At the r2SCAN+U level, eldfellite (NaFe(SO4)2) (temperature: 300 K) shows a median mean free path (MFP) of heat-conducting phonons of 4.6 nm and a median phonon scattering time for heat-carrying modes of 1.6 ps.
At the r2SCAN+rVV10 level, Dy(OH)2Cl (P21/m) (temperature: 300 K) shows a median mean free path (MFP) of heat-conducting phonons of 22 nm.
At the DFT (r2SCAN) level, CaB2O4(I) (temperature: 300 K) shows a median mean free path (MFP) of heat-conducting phonons of 6.4 nm and a median phonon scattering time for heat-carrying modes of 1.4 ps.
At the r2SCAN+U level, Sr2CoTaO6 (Fm-3m) (temperature: 600 K) shows a median mean free path (MFP) of heat-conducting phonons of 2.3 nm, a thermal-conductivity-weighted median phonon group velocity of 3.5 km s⁻¹ and a median phonon scattering time for heat-carrying modes of 0.64 ps.
According to r2SCAN+rVV10, KAlH4P4O14 (P-1) (at 300 K) has a median mean free path (MFP) of heat-conducting phonons of 15 nm and a median phonon scattering time for heat-carrying modes of 4.8 ps.
At the r2SCAN+U level, MnFe2Sb2(PO4)6 (R-3) (temperature: 300 K) shows a median mean free path (MFP) of heat-conducting phonons of 1.9 nm and a median phonon scattering time for heat-carrying modes of 1.0 ps.
At the DFT (r2SCAN) level, CaCu3Ti4O12 (Im-3) (at 300 K) shows a median mean free path (MFP) of heat-conducting phonons of 14 nm, a thermal-conductivity-weighted median phonon group velocity of 4.0 km s⁻¹ and a median phonon scattering time for heat-carrying modes of 3.6 ps.
At the DFT (r2SCAN) level, CuAuF6 (R-3) (temperature: 300 K) shows a median mean free path (MFP) of heat-conducting phonons of 23 nm, a thermal-conductivity-weighted median phonon group velocity of 2.7 km s⁻¹ and a median phonon scattering time for heat-carrying modes of 8.1 ps.